{"compound": "anatase TiO2 with 1 Pb for Ti and 2 interstitial H in 16 formula units", "system": "lowest arrangement found, stress-free, space group C2", "method": "r2SCAN+rVV10", "remark": "not checked against measurements", "CN_eff(Pb)": 6, "maximum displacement d_max of Pb from its ideal site [Å]": 0.05, "maximum displacement d_max of O from its ideal site [Å]": 0.90, "mean hydrogen–ligand distance [Å]": 0.970, "shortest bond distance involving hydrogen [Å]": 0.970, "CN_eff(H)": 1}